Computed values

According to optB86b-vdW, monoclinic CdSiO3 (cadmium metasilicate) (space group C2/m) (remark: doubtful: it includes the strain energy of another functional's geometry) has a formation energy of -2.06 eV per atom. When CdSiO3 (phase not stated) is measured, the formation enthalpy is -1189 kJ/mol (298 K).
At the rVV10 level, CuGeO2 (space group P4/nmm) shows a formation energy of -0.88 eV per atom.
According to DFT (LDA), orthorhombic S4 Sn1 Ti1 (space group Imma) has a formation energy of -1.00 eV per atom.
According to PET-OMAD-S (machine-learned potential), InGa3Al2P2As4 (space group P1) (P1 order with 43% unlike pairs) has a formation energy of -0.35 eV per atom.
At the LAK level, orthorhombic Na1 O5 V2 (space group Pmmn) (remark: doubtful: it includes the strain energy of another functional's geometry) shows a formation energy of -2.64 eV per atom.
According to DFT (PBEsol), InGaCdO4 (space group R3m) has a formation energy of -1.58 eV per atom.
At the DFT (r2SCAN) level, rhombohedral Al1 As4 Ga1 In2 (space group R3m) shows a formation energy of -0.44 eV per atom.
According to DFT (PBE), rhombohedral Br1 Cl1 In2 (space group R-3m) (remark: doubtful: it includes the strain energy of another functional's geometry) has a formation energy of -0.78 eV per atom.
At the PET-MAD-S 1.6 (machine-learned potential) level, TiNb (space group Pmm2) shows a formation energy of 0.09 eV per atom.
According to DFT (PBE), tetragonal H2 Se1 Si1 (space group P4/mmm) has a formation energy of 0.23 eV per atom.
According to DFT (PBEsol), orthorhombic Ba3 O9 Sn1 Ti2 (space group Pmm2) has a formation energy of -2.95 eV per atom.
According to DFT (PBE), monoclinic Ge3 Sn1 Te4 (space group Pm) (remark: doubtful: it includes the strain energy of another functional's geometry) has a formation energy of -0.09 eV per atom.
According to PBE+D3(BJ), tetragonal Mg1 O2 Pb1 (space group P4mm) has a formation energy of -1.69 eV per atom.
According to PW91, orthorhombic Fe1 La1 O4 Sr1 (space group Cmcm) has a formation energy of -2.69 eV per atom.
According to rSCAN, rhombohedral C1 Mg1 Se1 Sn1 (space group R3m) has a formation energy of 0.30 eV per atom.
At the DFT (PBE) level, orthorhombic Fe1 H4 Ni1 (space group Cmmm) shows a formation energy of 0.16 eV per atom.
At the optB88-vdW level, hexagonal Hf1 Mo1 S4 (space group P-6m2) (remark: doubtful: it includes the strain energy of another functional's geometry) shows a formation energy of -1.26 eV per atom.
According to DFT (LDA), rhombohedral Mg1 Os2 Sc1 Y4 (space group R-3m) (remark: doubtful: it includes the strain energy of another functional's geometry) has a formation energy of -0.05 eV per atom.
At the DFT (PBEsol) level, BaSrMn2O6 (space group P-6m2) shows a formation energy of -2.33 eV per atom.
At the LAK level, hexagonal C1 P1 Ta2 (space group P63/mmc) shows a formation energy of -0.77 eV per atom.
According to revTPSS, monoclinic Hf2 N2 O1 (space group Cc) (remark: doubtful: it includes the strain energy of another functional's geometry) has a formation energy of -2.19 eV per atom.
At the DFT (PBEsol) level, trigonal As1 In3 N1 P1 (space group P3m1) shows a formation energy of 0.04 eV per atom.
At the PET-OMAD-S (machine-learned potential) level, monoclinic Al1 Cu7 (space group P2/m) shows a formation energy of -0.06 eV per atom.
According to DFT (LDA), LiNaO2 (space group P4/mmm) (remark: doubtful: it includes the strain energy of another functional's geometry) has a formation energy of -0.78 eV per atom.
According to DFT (LDA), tetragonal C2 Nb1 Si1 (space group P-4m2) has a formation energy of 0.25 eV per atom.
According to DFT (r2SCAN), cubic Mg4 O8 Sn1 Zr1 (space group F-43m) has a formation energy of -2.91 eV per atom.
According to DFT (PBEsol), HfSiC2 (space group P63mc) has a formation energy of -0.03 eV per atom.
At the DFT (r2SCAN) level, Cd4Se3Te (space group P3m1) shows a formation energy of -0.70 eV per atom.
According to DFT (r2SCAN), Ga3InN4 (space group Cm) has a formation energy of -0.46 eV per atom.
At the SevenNet-l3i5 (machine-learned potential) level, tetragonal Bi2 Cl1 I2 N1 (space group P-4m2) shows a formation energy of 0.32 eV per atom.
According to DFT (PBE), hexagonal Al1 B2 Co3 (space group P6422) has a formation energy of -0.32 eV per atom.
At the PBE+D3(BJ) level, trigonal As1 Cd2 Cl1 (space group P3m1) shows a formation energy of -0.35 eV per atom.